{"compound": "gaseous CF2Br2", "system": "name: dibromodifluoromethane", "method": "B2GP-PLYP-D3(BJ)//ωB97X-D3(BJ)", "remark": "not checked against measurements", "adiabatic electron affinity [eV]": 1.21, "anion vertical detachment energy [eV]": 2.93}
{"compound": "gaseous BMe3(OH2)", "system": "name: aquatrimethylboron", "method": "ωB97M-V//ωB97X-D3(BJ)", "remark": "not checked against measurements; the ion is at best metastable; a dipole-bound anion wouldn't show in this basis", "adiabatic electron affinity (the anion is in loosely held pieces) [eV]": -0.65}
{"compound": "gaseous AlEtCl2", "system": "name: dichloro(ethyl)aluminium", "method": "CCSD(T)//ωB97X-D3(BJ)", "remark": "not checked against measurements", "adiabatic electron affinity [eV]": 0.85, "anion vertical detachment energy [eV]": 1.94}
{"compound": "gaseous CoH", "system": "name: cobalt monohydride", "method": "CCSD(T)//ωB97X-D3(BJ)", "remark": "not checked against measurements; spin-contaminated; a ground state's spin is unsure", "adiabatic electron affinity [eV]": 0.64}